Calculated properties

- Au2InGaTe4 (I-42m): MACE-MPA-0 (machine-learned potential) volume 32.7 Å³/atom